DFT results

| Formula | Method | Remark | Forward reaction barrier relative to the local minimum directly before the TS [eV] | Reverse reaction barrier, Eb,rev, from the minimum reached by downhill relaxation from the TS to the product side [eV] |
|---|---|---|---|---|
| decomposition of surface-bound NCCN to surface-bound CCN and nitrogen adatom on Ru(0001) | non-spin-polarized r2SCAN+rVV10//rev-vdW-DF2 in VASP | the same calculation in rev-vdW-DF2 missed its lab check; these minima needn't be the lowest | 0.523 | 0.307 |